According to transition-state theory on r2SCAN+rVV10, the reaction O-[C8H11O2Si]* + MoCl5 → O-MoCl4* + [C8H11O2Si]Cl at a full inhibitor layer of trimethoxy(phenyl)silane (bound by SiPh(OMe)3 + H* → SiC8H11O2* + CH4O; 2.1 per nm²) on a-SiO₂ (4.1 OH/nm²) (at a gas pressure of 10 Pa, in a 1.45 nm² simulation cell) (remark: not checked against measurements; an unconfirmed saddle; one patch of a glass that a learned potential made; the slab has a lower form; with estimated vibrations) has a log10 A (s⁻¹), reaction from the adsorbed state, 400 °C of 11.8 and a log10 of the rate constant from the adsorbed state in s⁻¹ at 400 °C of -3.7.